Computed values

A sheet of Hf3Se4Te2 (space group C2/m) (thickness 1 layer) was studied in TM, where its IP equals 4.97 eV. The (001) surface of Ge5Si (space group P2_1) (d_slab = 11.8 Å, hydrogen termination) was studied in DFT (PBEsol), where its IP equals 4.83 eV. Within DFT (PBEsol), the (110) surface of FeNaFr2Cl6 (space group Fm-3m) (7.3 Å thick layer) is found to have an IP of 6.01 eV. A sheet of In2Sb4Se4Te5 (space group Cm) (2-layer stack) was studied in PBEsol+D3(BJ), where its IP equals 4.97 eV. Within vdW-DF, the (001) surface of VHfO4 (space group P2_1/c) (9.7 Å thick layer) is found to have an IP of 5.05 eV. As measured, the (110) surface of InP (F-43m) has an ionisation energy of 5.69 eV (zincblende, (110) face, 300 K, photoemission). The (110) surface of zinc-blende InP (space group F-43m) (6.2 Å film) was studied in HSE06 hybrid DFT, where its IP equals 5.62 eV. The (101) surface of MgB2S4 (space group I4/m) (12.3 Å thick layer) was studied in r²SCAN+D3(BJ)-ATM, where its IP equals 6.41 eV. Within MS-PBEl, a sheet of SnSe2 (space group R-3m) (2-layer stack) is found to have an IP of 6.06 eV. The (100) surface of ordered Mg0.5Zn0.5Se (space group Pmn2_1) (4.1 Å thick layer) was studied in vdW-DF-cx, where its IP equals 6.09 eV. The (11-20) surface of InSbTe2 (space group R3m) (4.3 Å thick layer) was studied in sX-LDA, where its IP equals 5.01 eV. Within HSE06 hybrid DFT, the (100) surface of NiNaO2 (space group Pmmn) (4.2 Å thick layer) is found to have an IP of 5.01 eV. Within PBEsol+D3, the (100) surface of BiSrLi (space group P4/nmm) (12.0 Å thick layer) is found to have an IP of 3.48 eV. The (101) surface of AmOCl (space group P4/nmm) (10.2 Å thick layer) was studied in HSE06 hybrid DFT, where its IP equals 5.57 eV. Within HSE06 hybrid DFT, the (11-20) surface of Li4NaNBr2 (space group R-3m) (3.8 Å thick layer) is found to have an IP of 3.87 eV. Within DFT (PBEsol), the (010) surface of ordered Hg0.5Zn0.5S (space group Cm) (9.8 Å thick layer) is found to have an IP of 5.77 eV. Within sX-LDA, the (100) surface of BaSbO2Cl (space group Cmcm) (8.7 Å thick layer) is found to have an IP of 6.42 eV. The (010) surface of alpha-HGaO2 (5.9 Å thick layer) was studied in HSE12, where its IP equals 8.83 eV. Within HSE06+D3, a sheet of ordered MoS0.5SeTe0.5 (space group C2/m) (2-layer stack) is found to have an IP of 6.05 eV. Within DFT (PBEsol), the (11-20) surface of Mg2STe (space group R3m) (10.6 Å film) is found to have an IP of 5.57 eV. The (010) surface of Sc4GaN5 (space group Immm) (4.5 Å film) was studied in DFT (PBEsol), where its IP equals 3.78 eV. A sheet of Ga2SeS (space group R3m) (2 layers) was studied in r2SCAN meta-GGA (remark: doubtful), where its IP equals 5.72 eV. Within DFT-LDA, the (11-20) surface of ordered Cd0.75Zn0.25S0.25Te0.75 (space group R3m) (4.4 Å thick layer) is found to have an IP of 5.79 eV. The (001) surface of ZnMoO4 (space group P2/c) (4.9 Å film) was studied in HSEsol, where its IP equals 8.99 eV. Within r2SCAN meta-GGA, the (010) surface of AgHgSI (space group P212121) (7.6 Å film) is found to have an IP of 6.06 eV. Within AM05, the point defect V_Sn[0] (next to 6 S) in a sheet of ordered SnTe0.25S1.75 (supercell of 36 atoms) (remark: doubtful) is found to have an IP of 6.13 eV. A neutral Br-on-Cl antisite in a sheet of ZrBrCl (36-atom cell) was studied in HISS (remark: doubtful), where its IP equals 4.43 eV. Within rVV10, a sheet of WTe2 (space group P-6m2) (3-layer stack) (remark: doubtful) is found to have an IP of 4.84 eV. Within DFT (PBEsol), the (100) surface of Hg2CdSeTe2 (space group Cmc2_1) (20.2 Å thick layer) is found to have an IP of 5.09 eV. The (010) surface of ZnWO4 (space group P21/c) (4.7 Å film) was studied in GAM, where its IP equals 6.95 eV. Within optPBE-vdW, the (110) surface of Tl2PdF6 (space group Fm-3m) (12.1 Å thick layer) is found to have an IP of 7.46 eV. A sheet of VPO5 was studied in r2SCAN meta-GGA, where its IP equals 8.04 eV. The (100) surface of Al3PAs2 (space group I-4m2) (4.0 Å thick layer) was studied in HSE12, where its IP equals 6.38 eV.